We ran rev-vdW-DF2 on the band of the Mo-O stretch of O bonded to Ga and Mo (mixed with the Ga-O stretch of O bonded to Ga and Mo; bend of OH bonded to two Zn; one mode per cell) at the reacting site before the step O-MoO2Cl* + H2O → O-MoO2(OH)* + HCl (earlier: MoO2Cl2 binds at O-H and loses Cl as HCl) on amorphous InGaZnO4 with 6.9 OH per nm² (1.2 nm² cell) (remark: such values missed their lab check in r2SCAN+rVV10; one small patch, and a learned potential made the glass) and found that its harmonic vibrational frequency is 809 1/cm.
We ran rev-vdW-DF2 on the band of the bend of OH bonded to Si (mixed with the motion of the slab's own bonds; the lower in wavenumber of 2 such; one mode per cell) at the reacting site before the step O-H* + SiCl4 → O-SiCl3* + HCl on a-SiO2 with 4.1 surface OH sites per nm² (1.5 nm² cell) (remark: such values missed their lab check in r2SCAN+rVV10; one small patch, and a learned potential made the glass; less sure, as it couples to atoms that were held) and found that its harmonic vibrational frequency is 817 1/cm.
When the band of the antisymmetric N-H stretch of weakly hydrogen-bonded NH2 bonded to Si (2 modes per cell) at the reacting site after the step N-MoF5* + NH3 → N-MoF4(NH2)* + HF (earlier: MoF6 binds at N-H and loses F as HF; one surface proton had also moved) on β-Si3N4(0001) with NH2 and NH coverages of 6.0 and 6.0 nm⁻² (1.5 nm² cell) is calculated with r²SCAN+rVV10 (remark: such values missed their lab check in r2SCAN+rVV10; the product may have lower forms), the intensity-weighted band center in the harmonic approximation is 3602 1/cm and the harmonic band position after H → D exchange is 2654 1/cm.
We ran rev-vdW-DF2 on the band of the O-H stretch of hydrogen-bonded OH bonded to Ga and Hf (one mode per cell) at the reacting site after the step O-H* + GaEt3 → O-GaEt2* + C2H6 on hydroxylated (-111)-oriented monoclinic HfO2 surface with 2.3 × 10¹⁴ terminal and 2.3 × 10¹⁴ bridging OH per cm² (1.3 nm² cell) (remark: such values missed their lab check in r2SCAN+rVV10; the product may have lower forms) and found that its harmonic vibrational frequency is 3596 1/cm.
We ran RPBE at r²SCAN's lattice on substitutional B complexed with Fe in an interstitial position in silicon-I (charge +1, Cs but nearly C3v symmetry, local vibrational mode: the 2nd highest of 2) and found that its harmonic frequency calculated in the 64-atom host supercell with one k-point is 542 1/cm.
When the band of the bend of OH bonded to three Al (the 4th highest in wavenumber of 4 such; 2 modes per cell) at the reacting site after the step O-H* + SiMe3(NMe2) → O-SiMe3* + HNMe2 on hydroxyl-covered α-Al2O3(1-102) with terminal OH at 4.1/nm² and bridge-bonded OH at 4.1/nm² (1.2 nm² cell) is calculated with rev-vdW-DF2 (remark: such values missed their lab check in r2SCAN+rVV10; the product may have lower forms), the intensity-weighted band center in the harmonic approximation is 1076 1/cm.
We ran HSE06 at r²SCAN's lattice on substitutional O complexed with substitutional Sn in diamond (carbon) (charge -2, C1 but nearly Cs symmetry, local vibrational mode: the only one found about its light atoms, mainly a stretch of C-O) and found that its harmonic frequency is 1717 1/cm.
We ran rev-vdW-DF2 on the band of the Al-N stretch of NH2 bonded to Al (mixed with the motion of the slab's own bonds; the lower in wavenumber of 2 such; 5 modes per cell) at the reacting site before the step N-H* + MoO2Cl2 → N-MoO2Cl* + HCl on AlN(10-10), with one NH2 on each top Al and one H on each top N (0.9 nm² cell) and found that its intensity-weighted band center in the harmonic approximation is 696 1/cm.
We ran HSE06 at r²SCAN's lattice on Ga-site Mn complexed with N-site P in wurtzite gallium nitride [P63mc] (charge 0, C3v symmetry, local vibrational mode: the highest of 2, mainly a stretch of Mn-P, in a phonon gap) (remark: its lab check passed, but had no case like this) and found that its harmonic frequency is 454 1/cm.
When antisite Si on the C sublattice complexed with N in an interstitial position in 4H-silicon carbide [P63mc] (4H polytype, charge +1, C1 symmetry, local vibrational mode: the highest of 5) is calculated with RPBE at r²SCAN's lattice, the harmonic frequency is 1066 1/cm.
When the band of the C-H stretch of CH3 bonded to C (the lower in wavenumber of 2 such; one mode per cell) at the reacting site after the step ZnEt2 → ZnEt* + Et* on pristine Mo(110) (1.1 nm² cell) is calculated with rev-vdW-DF2 (remark: such values missed their lab check in r2SCAN+rVV10; the product may have lower forms), the harmonic vibrational frequency is 2272 1/cm.